Simulation summary

At the DFT (PBEsol) level, the (0001) face of Ti3Mo2 (R-3m) (18.3 Å thick film) shows a work function of 3.74 eV.
According to DFT (PBEsol), the (110) face of Pt5Zn4Ga (P4/mmm) (8.0 Å thick film) has a work function of 4.85 eV.